DFT results

Formula, Space group, System, Method, Remark, Result
wurtzite BP, -, "Pd_B, 1 in 36", r2SCAN, -, lattice constant a 3.200 Å; lattice constant c 5.349 Å; mean distance from the doped site to its 4 nearest neighbours 2.216 Å; change in volume per atom 1.583 %
HfTaSi, -, "(100) film, about 11 Å thick (on the ordered crystal's own axes), with Zr for the outermost Ta", r2SCAN, -, work function 3.83 eV
Sc4ZrNi5, P4/mmm, -, MACE-MPA-0 (machine-learned potential), -, shear modulus (Hill average) 42.62 GPa; Young's modulus (Hill average) 113.0 GPa; elastic constant C11 170.8 GPa; elastic constant C12 71.85 GPa; elastic constant C13 77.28 GPa; elastic constant C33 179.3 GPa
TlCaI3, -, "Pb_Tl in a sheet, 1 in 6", r2SCAN, -, calculated widest gap near the Fermi level 2.077 eV; calculated gap between filled and empty levels 1.343 eV
HfZr3P4, Pm-3m, "neutral P-on-Hf antisite, 32-atom cell", TASK, -, density of states within about 0.4 eV of the Fermi level 0.414 states/eV per atom
InMgLiO3, "Imm2, orthorhombic", -, PBEsol, -, static permittivity 15.8
K2TeI2Br2, "Fmmm, orthorhombic", -, TM, -, energy of formation -1.21 eV per atom
Ta4Mo3Ir, Pmmm, -, r2SCAN, "doubtful: the average over energy may be far from the value at the Fermi level itself, and can even change the other way", density of states within about 0.4 eV of the Fermi level 0.519 states/eV per atom
Pb5SSe2Te2, Immm, "(001) surface, 11.0 Å film", HSE06, -, calculated band gap 0.56 eV
Al2InIr3, "P4/mmm, tetragonal", "neutral N_i, 24-atom cell, from the pure elements", r2SCAN-L, doubtful: it includes the strain energy of another functional's geometry, defect formation energy 2.94 eV
SnPb4S5, "I4/m, tetragonal", "(110)-oriented surface, 19.7 Å film", PBEsol, -, surface energy 0.35 J/m²
GaAuZr4, "P4/mcc, tetragonal", "neutral Au_Zr, 24-atom cell", r2SCAN, -, mean outward shift of the defect site's first shell of neighbours 0.005 Å; largest shift of a host atom 0.108 Å
CoNi3, R-3m, "(11-20) surface, 7.3 Å film", HSE06, -, density of states within about 0.2 eV of the Fermi level 0.216 states/eV per atom; spin polarisation near the Fermi level 7.53 %; largest spin moment on one atom 2.235 μB
Sr2YCu3O6, -, "(101) film, about 11 Å thick (on the ordered crystal's own axes), with Ag for the outermost Cu", vdW-DF-C09, -, work function 3.63 eV
RbNiBr3, P63/mmc, "(11-20) surface, 14.5 Å film", r2SCAN, not the ground state, calculated band gap 1.55 eV
Sn2Au2CuAg, "Immm, orthorhombic", "(001)-oriented surface, 13.5 Å film", r2SCAN, -, work function 4.61 eV
Ni2La2SbP, "P-6m2, hexagonal", "neutral Sb_P, 24-atom cell, from the pure elements", PBEsol, -, defect formation energy 0.86 eV
CuFr5O2Po, "P4/mmm, tetragonal", -, r2SCAN, -, lattice constant a 6.140 Å; lattice constant c 9.748 Å
CoIr, "P-6m2, hexagonal", "(11-20)-oriented surface, 4.0 Å film", r2SCAN, -, surface energy 2.79 J/m²
Zn3AgBa2, "Fmmm, orthorhombic", "Li_Ag, 1 in 4", PBEsol, -, substitution energy 0.56 eV
Al3Co2Mn, "P4/mmm, tetragonal", -, PBEsol, -, elastic constant C13 131.8 GPa; elastic constant C33 223.5 GPa; elastic constant C44 150.2 GPa; largest spin moment on one atom 1.965 μB; Poisson's ratio (Hill average) 0.243; longitudinal speed of sound in a polycrystal 7.278 km/s
PtAg8, I4/mmm, -, r2SCAN+SOC, -, density of states within about 0.2 eV of the Fermi level 0.248 states/eV per atom
Nb2CuSe6, -, two-dimensional structure, BLYP, -, work function 4.96 eV
SnZr2, "Pnma, orthorhombic", "(001)-oriented surface, 13.7 Å film", r2SCAN+SOC, doubtful: it includes the strain energy of another functional's geometry, surface energy 1.76 J/m²